Au2 Ni3 Pd1 Ta2 (C222); DFT (LDA); N(E) within ~0.4 eV of EF 0.741 states/eV per atom
Ca2PdAu3In2 (P3m1), neutral Au vacancy (next to 3 Au, 4 Ca, 3 In and 1 Pd), 32-atom cell, from the pure elements; rMS-RPBEl (remark: doubtful: it includes the strain energy of another functional's geometry); energy of formation 0.9 eV
Al1 Mg6 O8 (Fm-3m); MS-B86bl; N(E) within ~0.4 eV of EF 0.569 states/eV per atom
WRhPt (Imm2); vdW-DF3-opt1 (remark: doubtful: it includes the strain energy of another functional's geometry); heat of formation -0.3 eV atom⁻¹
As1 Ga1 In4 Sb4 (Imm2); hybrid DFT (HSE06); calculated E_gap (HOMO-LUMO) 0.148 eV
Ge3 Nb2 Si5 W2 (Pmm2), neutral Nb-on-W antisite (next to 6 Ge and 4 Si), 24-atom cell, from the pure elements; DFT-PBEsol; energy of formation -0.7 eV
Ba4 Ca2 Sr3 (0 1 0) surface (C2/m), 10.0 Å film; DFT (r2SCAN); N(E) within ~0.2 eV of EF 1.479 states/eV per atom
C2 Hf3 N2 Zr1 (11-20) surface (R3m), 8.1 Å film; r²SCAN+SOC; N(E) within ~0.2 eV of EF 0.296 states/eV per atom
Cd3 Mg1 O8 Zn4 (Pm), substitutional Hg on the Cd site (site 3 of 3), 1 in 6; DFT (r2SCAN); calculated largest Eg near the Fermi energy 0.643 eV; calculated E_gap (HOMO-LUMO) 0.643 eV
Au4 Ca1 Ga3 Sr2 (P-4m2), neutral Sr vacancy, 30-atom cell, from the pure elements; SevenNet-l3i5 (machine-learned potential); energy of formation 2.4 eV
TiS (P-6m2), Cl substituting for S, 1 in 27; MS-PBEl (remark: doubtful: it includes the strain energy of another functional's geometry); substitution energy E_sub 1.6 eV
Se4 Sn1 Zr1, substitutional Hf on the Zr site in a sheet, 1 in 4; HSE12s; calculated largest Eg near the Fermi energy 1.180 eV; calculated E_gap (HOMO-LUMO) 1.180 eV
Cu1 Ga1 Ge1 Zr1 (P4/nmm), neutral H at an interstitial site, 32-atom cell; HSE12; N(E) within ~0.4 eV of EF 0.337 states/eV per atom
Al4 C6 Hf2 Nb1 (R-3m), substitutional Pb on the Al site (4-fold site), 1 in 16; hybrid DFT (HSE06); N(E) within ~0.4 eV of EF 0.095 states/eV per atom
Bi4 Sb2 Se4 Te5 (Cm), 2D form, 2 layers; r²SCAN+D3(BJ); mh* (harmonic average over directions) 1.434 m0
Al2 Ga1 N5 Sc2 (C2/m); DFT (r2SCAN); effective mass of electrons 0.45 m0
VSn2PtS8 (Cm), sheet, 2 layers; HSE06+D3(BJ); magnetization M 0.1 Bohr magnetons per atom
Al8P5BiAs2 (Pm); hybrid DFT (HSE06); calculated band gap Eg 0.7 eV
Zr3IrGa5 (P-62m), (10-10) surface, 17.2 Å film; DFT-PBEsol; workfunction 3.6 eV
PtNi2B (Cmcm), neutral Pt-on-B antisite, 24-atom cell, from the pure elements; hybrid DFT (HSE06) (remark: doubtful: it includes the strain energy of another functional's geometry); energy of formation 4.0 eV
Au1 In3 Ni2 Y3 (10-10) surface (P-62m), 19.5 Å film; DFT-PBEsol; workfunction 3.5 eV
As3 Cd2 P1 Si2 (C2); DFT (LDA) (remark: doubtful: it includes the strain energy of another functional's geometry); CdSiP2–CdSiAs2 mixing energy (I-42d endmembers as reference) 2.848 meV atom⁻¹
Zr5Fe4Co (P4/mmm), (101) surface, 9.2 Å film; hybrid DFT (HSE06); N(E) within ~0.2 eV of EF 0.438 states/eV per atom; electron spin polarization in an energy window around EF 21.81 %; largest atomic spin magnetic moment 3.097 Bohr magnetons
Ga2 In4 Se3 Te3 (Cm), 2D form, 1 layer; r²SCAN+rVV10; energy of cleavage 0.3 J/m^2